First-principles data

formula  system  functional  remark  position of the +1/-1 charge transition level relative to the valence-band maximum of 4H-SiC [eV]
interstitially incorporated H close to where the Al₂O₃ film meets the 4H-SiC(0001) substrate  d = 0.4 Å into a-Al₂O₃, interface 2 (4H-SiC C face, (000-1)), 1C bonded at charge +1, 1C bonded at charge -1  r²SCAN  one site in one model; one charge is only metastable; includes a wider rearrangement of the stack; the same calculation in HSE06 missed its lab check  -0.02